Calculated properties

## tetragonal Al3RuMn (I4mm), partner: MgO(001), face: (0 0 1)
a learned potential, on a structure that it relaxed and DFT didn't results
work of adhesion to MgO(001) by a learned potential, on a structure that it relaxed and DFT didn't: 1.95 J/m²
wetting ratio with MgO(001) by a learned potential, on a structure that it relaxed and DFT didn't: 0.63